clean W(110) surface, surface W atom (bonded to H and 10 W, and to 2 C of the adsorbate; 0.1 Å above the adsorbate-free surface's top heavy atom) beside reacted EtI (split into C2H5 (on W) and I (on W)), coverage 0.88 per nm² | r2SCAN+rVV10 (remark: other products may be lower) | internuclear distance of the tungsten-hydrogen bond: 2.01 angstrom | smallest bonded W–W distance: 2.72 angstrom | longest W–W bond length: 3.18 angstrom | shortest W–C bond length to the adsorbate: 2.41 angstrom | longest W–C bond length to the adsorbate: 2.52 angstrom